r2SCAN+rVV10 predicts that CsCl-type RbI (space group Pm-3m) has a ΔEf of -1.71 eV per atom. In experiments on RbI (Fm-3m), the formation enthalpy is -1.71 eV/atom (298 K).